Compound & Case & Functional & Remark & Result \\
\hline
an isolated pair of neutral Al and Fe atoms & lowest electronic state found, relative to the separate atoms & scalar-relativistic r2SCAN & not checked against measurements & potential energy of interaction with the atoms 1.6 Å apart 2.873 eV; potential energy of interaction with the atoms 1.8 Å apart 0.159 eV; potential energy of interaction with the atoms 2 Å apart -1.183 eV; potential energy of interaction with the atoms 2.2 Å apart -1.827 eV \\
Ir + Au system (two neutral atoms in free space) & lowest electronic state found, relative to the separate atoms & scalar-relativistic ωB97M-V & not checked against measurements; lacks spin-orbit coupling, which matters here & potential energy of interaction with the atoms 1.2 Å apart 130.7 eV; potential energy of interaction with the atoms 1.3 Å apart 83.49 eV; potential energy of interaction with the atoms 1.4 Å apart 53.11 eV; potential energy of interaction with the atoms 1.5 Å apart 33.48 eV; potential energy of interaction with the atoms 1.6 Å apart 20.81 eV; potential energy of interaction with the atoms 1.8 Å apart 7.204 eV \\
Ni + Bi system (two neutral atoms in free space) & lowest electronic state found, relative to the separate atoms & scalar-relativistic r2SCAN & not checked against measurements; lacks spin-orbit coupling, which matters here & potential energy of interaction with the atoms 1.6 Å apart 11.23 eV; potential energy of interaction with the atoms 1.8 Å apart 2.920 eV; potential energy of interaction with the atoms 2 Å apart -0.326 eV; potential energy of interaction with the atoms 2.2 Å apart -1.637 eV \\
C + Co system (two neutral atoms in free space) & lowest electronic state found, relative to the separate atoms & scalar-relativistic r2SCAN & not checked against measurements; r2SCAN's free Co atom has a configuration that isn't the lowest in CCSD(T) & potential energy of interaction with the atoms 1.2 Å apart -0.109 eV; potential energy of interaction with the atoms 1.3 Å apart -2.447 eV; potential energy of interaction with the atoms 1.4 Å apart -3.540 eV \\